PBE gives Sr2ZrRuO6 [P4/mmm, #123] a formation enthalpy of -2.52 eV/atom.